Calculated properties

r²SCAN run on Ca2O3Sc (No. 71), (001)-oriented surface, t_film = 4.9 Å finished: D(E) averaged from about 0.2 eV below to about 0.2 eV above E_F = 0.387 states/eV per atom
BEEF-vdW run on RhPdZnAl (P4mm), (110) surface, 8.5 Å film finished: D(E) averaged from about 0.2 eV below to about 0.2 eV above E_F = 0.351 states/eV per atom